| formula | space group | functional | result |
|---|---|---|---|
| carbon dioxide phase I | - | HSE06 with spin-orbit coupling | HSE06 spin splitting at the conduction band minimum 0.000 meV; HSE06 band-gap energy (SOC included) 8.53 eV; valence-band-edge spin splitting calculated with HSE06 0.000 meV; linear spin-splitting coefficient at the valence band maximum (HSE06) 0.00 eV Å; linear spin-splitting coefficient at the conduction band minimum (HSE06) 0.00 eV Å; HSE06+SOC band gap indirectness (E_dir − Eg) 0.00 eV |
| PbAl6P6Se2S24 | P1, triclinic | HSE06 with spin-orbit coupling | HSE06 spin splitting at the conduction band minimum 363 meV; valley splitting at the valence band maximum (HSE06) 0.000 meV; HSE06+SOC band gap indirectness (E_dir − Eg) 0.11 eV |
| Sr3Ca2Hf4O13 | Cmc2_1, orthorhombic | HSE06 with spin-orbit coupling | HSE06 spin splitting at the conduction band minimum 36 meV; CBM Rashba splitting coefficient calculated with HSE06 0.33 eV Å; relative weight of the Rashba component in the HSE06 conduction-band-edge spin texture 50 %; uniaxial spin fraction at the CB edge (HSE06) 100 %; overall weight of one spin axis in the CB-edge spin texture with the HSE06 hybrid functional 100 %; valley splitting at the valence band maximum (HSE06) 0.000 meV |